{"formula": "Sc2SnO5", "sg": "P-1", "xc": "r²SCAN+rVV10", "crystallographic density Dx [g cm⁻³]": 5.17, "signed distance to the hull of all other phases (positive above) [meV per atom]": 44, "cohesive energy (E_coh) [eV atom⁻¹]": 6.40}
{"formula": "Zn3SnO5", "sg": "Pmma", "xc": "r²SCAN+rVV10", "net spin moment [μB per atom]": 0.00}
{"formula": "Zr4Ta17Mn16", "sg": "I4/mmm", "xc": "r2SCAN meta-GGA", "shear modulus μ [GPa]": 94, "elastic modulus (E) [GPa]": 240}
{"formula": "GeSiSe4", "sg": "C2/m, monoclinic", "xc": "r²SCAN+rVV10", "crystallographic density Dx [g cm⁻³]": 4.30, "signed distance to the hull of all other phases (positive above) [meV per atom]": 2, "cohesive energy (E_coh) [eV atom⁻¹]": 3.68}
{"formula": "TcTe2O6", "sg": "I4cm, tetragonal", "case": "(001) facet", "xc": "r2SCAN meta-GGA", "γ_surf [J m⁻²]": 0.62}
{"formula": "GeMoSe5", "sg": "P2_1, monoclinic", "xc": "r²SCAN+rVV10", "average volume per atom [Å³ per atom]": 26.1}
{"formula": "AgBi3", "sg": "P2_1/m, monoclinic", "xc": "r²SCAN+rVV10", "formation energy per atom [eV atom⁻¹]": 0.02}
{"formula": "SrBr2 (strontium dibromide)", "sg": "Pbca, orthorhombic", "xc": "HSE06 hybrid DFT", "computed electronic band gap [eV]": 5.72}